Calculated properties

When MoO2Cl2 adsorbed on a full inhibitor layer of butyltrihydroxysilane (bound by Si(nBu)(OH)3 + H* → SiC4H11O2* + H2O; 2.8 per nm²) on amorphous SiO2 with 4.1×10¹⁴ OH/cm² (1.45 nm² cell, gas at 10 Pa) is calculated with transition-state theory on ωB97M-V//r2SCAN+rVV10 (remark: not checked against measurements; one patch of a glass that a learned potential made; the slab has a lower form; with estimated vibrations), the log10 of the equilibrium fractional coverage of the molecular (non-dissociated) precursor state at 400 °C, ignoring its reactions is -6.0.
When tetrakis(dimethylamido)hafnium adsorbed on a full inhibitor layer of butylphosphonic acid (bound by BuPO3H2 + OH* → PC4H10O3* + H2O; 3.4 per nm²), less one molecule per cell, on amorphous TiO2 with 4.1×10¹⁴ OH/cm² (1.46 nm² cell, gas at 10 Pa) is calculated with transition-state theory on optB88-vdW//r2SCAN+rVV10 (remark: not checked against measurements; a better pose may have been missed; one patch of a glass that a learned potential made; the adsorbed precursor has a lower state, perhaps behind a barrier; the reference layer relaxed to a lower form; with estimated vibrations), the log10 of the equilibrium fractional coverage of the molecular (non-dissociated) precursor state at 250 °C, ignoring its reactions is -9.8.
We ran transition-state theory on ωB97M-V//r2SCAN+rVV10 on WF6 adsorbed on a full inhibitor layer of acetic acid (bound by AcOH + OH* → C2H3O2* + H2O; 5.4 per nm²), less one molecule per cell, on amorphous Al2O3 with 7.2×10¹⁴ OH/cm² (1.11 nm² cell, gas at 10 Pa) (remark: not checked against measurements; one patch of a glass that a learned potential made; the reference layer relaxed to a lower form; the slab has a lower form; with estimated vibrations) and found that its log10 of the equilibrium fractional coverage of the molecular (non-dissociated) precursor state at 400 °C, ignoring its reactions is -8.3.
We ran transition-state theory on r2SCAN+rVV10 on (1-ethyl-1,4-cyclohexadiene)(ethylbenzene)ruthenium adsorbed on hydroxylated m-ZrO2(-111) with 4.5 bridging OH/nm² (1.33 nm² cell, gas at 10 Pa) (remark: not checked against measurements) and found that its log10 of the equilibrium fractional coverage of the molecular (non-dissociated) precursor state at 250 °C, ignoring its reactions is -4.3.